DFT results

* Sr4P2Se in #227, at a temperature of 600 K: r2SCAN+rVV10 size of cubic forces relative to harmonic forces in per cent for classical thermal motion 29, 100 × τ_4ph⁻¹/τ_total⁻¹ for heat-carrying modes 10, percentage contribution of tunneling to thermal conductivity 13
* Y3GaS6 in #36, at a temperature of 600 K: DFT (r2SCAN) size of cubic forces relative to harmonic forces in per cent for classical thermal motion 26, 100 × τ_4ph⁻¹/τ_total⁻¹ for heat-carrying modes 8, percentage contribution of tunneling to thermal conductivity 18
* Ca2BiVO6 in #36, at a temperature of 300 K: DFT (r2SCAN) size of cubic forces relative to harmonic forces in per cent for classical thermal motion 15, 100 × τ_4ph⁻¹/τ_total⁻¹ for heat-carrying modes 15, percentage contribution of tunneling to thermal conductivity 23
* BaAu2GeSe2S2 in C2, at 600 K: r2SCAN+rVV10 size of cubic forces relative to harmonic forces in per cent for classical thermal motion 30, 100 × τ_4ph⁻¹/τ_total⁻¹ for heat-carrying modes 22, percentage contribution of tunneling to thermal conductivity 17
* Ba3Cr2MoO9 in P63/mmc, at 300 K: r2SCAN+U size of cubic forces relative to harmonic forces in per cent for classical thermal motion 15, 100 × τ_4ph⁻¹/τ_total⁻¹ for heat-carrying modes 4, percentage contribution of tunneling to thermal conductivity 6
* Sr2BN2F in #62, at a temperature of 600 K: DFT (r2SCAN) size of cubic forces relative to harmonic forces in per cent for classical thermal motion 25, 100 × τ_4ph⁻¹/τ_total⁻¹ for heat-carrying modes 29, percentage contribution of tunneling to thermal conductivity 27
* Mg6CdZnO8 in #123, at a temperature of 600 K: DFT (r2SCAN) size of cubic forces relative to harmonic forces in per cent for classical thermal motion 19, 100 × τ_4ph⁻¹/τ_total⁻¹ for heat-carrying modes 14
* MnB4O7 in Cmcm, at 300 K: r2SCAN+U size of cubic forces relative to harmonic forces in per cent for classical thermal motion 10, 100 × τ_4ph⁻¹/τ_total⁻¹ for heat-carrying modes 3, percentage contribution of tunneling to thermal conductivity 2
* MgSn(PO4)2 in #12, at a temperature of 300 K: DFT (r2SCAN) size of cubic forces relative to harmonic forces in per cent for classical thermal motion 13, 100 × τ_4ph⁻¹/τ_total⁻¹ for heat-carrying modes 6, percentage contribution of tunneling to thermal conductivity 3
* KNaPrNbO5 in P4/nmm, at 300 K: DFT (r2SCAN) size of cubic forces relative to harmonic forces in per cent for classical thermal motion 16, 100 × τ_4ph⁻¹/τ_total⁻¹ for heat-carrying modes 11, percentage contribution of tunneling to thermal conductivity 12
* SrBiO(AsO4) in #2, at a temperature of 300 K: DFT (r2SCAN) size of cubic forces relative to harmonic forces in per cent for classical thermal motion 16, 100 × τ_4ph⁻¹/τ_total⁻¹ for heat-carrying modes 8, percentage contribution of tunneling to thermal conductivity 8
* LaScGe2O7 in #5, at a temperature of 600 K: DFT (r2SCAN) size of cubic forces relative to harmonic forces in per cent for classical thermal motion 22, 100 × τ_4ph⁻¹/τ_total⁻¹ for heat-carrying modes 23, percentage contribution of tunneling to thermal conductivity 29
* Y3ScO6 in Ia-3, at 300 K: DFT (r2SCAN) size of cubic forces relative to harmonic forces in per cent for classical thermal motion 14, 100 × τ_4ph⁻¹/τ_total⁻¹ for heat-carrying modes 2, percentage contribution of tunneling to thermal conductivity 8
* GaCrGeO6 in #102, at a temperature of 600 K: r2SCAN+U size of cubic forces relative to harmonic forces in per cent for classical thermal motion 20, 100 × τ_4ph⁻¹/τ_total⁻¹ for heat-carrying modes 9, percentage contribution of tunneling to thermal conductivity 19
* perovskite CaZrS3 in Pnma, at 300 K: DFT (r2SCAN) size of cubic forces relative to harmonic forces in per cent for classical thermal motion 18, 100 × τ_4ph⁻¹/τ_total⁻¹ for heat-carrying modes 13, percentage contribution of tunneling to thermal conductivity 18
* Cu2CdO4 in #88, at a temperature of 300 K: DFT (r2SCAN) size of cubic forces relative to harmonic forces in per cent for classical thermal motion 15, 100 × τ_4ph⁻¹/τ_total⁻¹ for heat-carrying modes 6, percentage contribution of tunneling to thermal conductivity 4
* CsNdO2 in P63/mmc, at 600 K: DFT (r2SCAN) size of cubic forces relative to harmonic forces in per cent for classical thermal motion 27, 100 × τ_4ph⁻¹/τ_total⁻¹ for heat-carrying modes 18, percentage contribution of tunneling to thermal conductivity 10
* Cu3NbSe2S2 in #35, at a temperature of 600 K: DFT (r2SCAN) size of cubic forces relative to harmonic forces in per cent for classical thermal motion 27, 100 × τ_4ph⁻¹/τ_total⁻¹ for heat-carrying modes 20, percentage contribution of tunneling to thermal conductivity 4
* Ga2SiSe in I-42d, at 300 K: DFT (r2SCAN) size of cubic forces relative to harmonic forces in per cent for classical thermal motion 17, 100 × τ_4ph⁻¹/τ_total⁻¹ for heat-carrying modes 9, percentage contribution of tunneling to thermal conductivity 1
* Rb3AsSe4 in #62, at a temperature of 300 K: r2SCAN+rVV10 size of cubic forces relative to harmonic forces in per cent for classical thermal motion 23, 100 × τ_4ph⁻¹/τ_total⁻¹ for heat-carrying modes 13, percentage contribution of tunneling to thermal conductivity 39
* Cu2Cr3GeS8 in R-3m, at 300 K: DFT (r2SCAN) size of cubic forces relative to harmonic forces in per cent for classical thermal motion 18, 100 × τ_4ph⁻¹/τ_total⁻¹ for heat-carrying modes 6, percentage contribution of tunneling to thermal conductivity 2
* FeB-type MnB, at a temperature of 300 K: DFT (r2SCAN) size of cubic forces relative to harmonic forces in per cent for classical thermal motion 13, 100 × τ_4ph⁻¹/τ_total⁻¹ for heat-carrying modes 2, percentage contribution of tunneling to thermal conductivity 0.00
* Ni3PdO6 in #146, at a temperature of 600 K: r2SCAN+U size of cubic forces relative to harmonic forces in per cent for classical thermal motion 19, 100 × τ_4ph⁻¹/τ_total⁻¹ for heat-carrying modes 5, percentage contribution of tunneling to thermal conductivity 4
* AlB2-type ZrB2 in #191, at a temperature of 600 K: DFT (r2SCAN) size of cubic forces relative to harmonic forces in per cent for classical thermal motion 15, 100 × τ_4ph⁻¹/τ_total⁻¹ for heat-carrying modes 4, percentage contribution of tunneling to thermal conductivity 0.00
* CuAuAl2O4 in #187, at a temperature of 300 K: DFT (r2SCAN) size of cubic forces relative to harmonic forces in per cent for classical thermal motion 14, 100 × τ_4ph⁻¹/τ_total⁻¹ for heat-carrying modes 7, percentage contribution of tunneling to thermal conductivity 1
* double perovskite Ba2ScSbO6, at a temperature of 300 K: DFT (r2SCAN) size of cubic forces relative to harmonic forces in per cent for classical thermal motion 14, 100 × τ_4ph⁻¹/τ_total⁻¹ for heat-carrying modes 7, percentage contribution of tunneling to thermal conductivity 3
* BaDy2S4 in Pnma, at 600 K: r2SCAN+rVV10 size of cubic forces relative to harmonic forces in per cent for classical thermal motion 25, 100 × τ_4ph⁻¹/τ_total⁻¹ for heat-carrying modes 8, percentage contribution of tunneling to thermal conductivity 12
* Bi2MoO6 in Pca21, at 300 K: DFT (r2SCAN) size of cubic forces relative to harmonic forces in per cent for classical thermal motion 14, 100 × τ_4ph⁻¹/τ_total⁻¹ for heat-carrying modes 11, percentage contribution of tunneling to thermal conductivity 34
* BaGaAlSe4 in #125, at a temperature of 300 K: r2SCAN+rVV10 size of cubic forces relative to harmonic forces in per cent for classical thermal motion 18, 100 × τ_4ph⁻¹/τ_total⁻¹ for heat-carrying modes 7, percentage contribution of tunneling to thermal conductivity 4
* Al5O3N3 in Pmm2, at 300 K: DFT (r2SCAN) size of cubic forces relative to harmonic forces in per cent for classical thermal motion 13, 100 × τ_4ph⁻¹/τ_total⁻¹ for heat-carrying modes 5, percentage contribution of tunneling to thermal conductivity 0.00
* MnPt3Se8 in #166, at a temperature of 300 K: r2SCAN+rVV10 size of cubic forces relative to harmonic forces in per cent for classical thermal motion 16, 100 × τ_4ph⁻¹/τ_total⁻¹ for heat-carrying modes 5, percentage contribution of tunneling to thermal conductivity 0.00
* InAl3P4 in #215, at a temperature of 300 K: DFT (r2SCAN) size of cubic forces relative to harmonic forces in per cent for classical thermal motion 16, 100 × τ_4ph⁻¹/τ_total⁻¹ for heat-carrying modes 6, percentage contribution of tunneling to thermal conductivity 1